Calculations on 2H-MoSe2 (space group P63/mmc) with Tc replacing 4.17% of the Mo atoms (6.7×10²⁰ cm⁻³) (bulk layered crystal, periodic array of neutral dopants, at the undoped r2SCAN+rVV10 lattice, site symmetry mm2, no spin-orbit coupling) with LAK on r²SCAN+rVV10 geometries (remark: not checked against measurements; another form is close in energy, and other methods may prefer it) yield a calculated centroid of the majority-spin Tc d-derived in-gap level, measured from the valence band maximum of 0.60 eV, a calculated bottom edge of the Tc d level (majority spin) in the gap relative to the VBM of 0.49 eV, a calculated top of the majority-spin Tc d level in the gap above the valence band edge of 0.66 eV, a filling of the majority-spin technetium d level in the gap of 100 % and a Tc site-projected fraction of the majority-channel Tc d-like gap level of 28 %.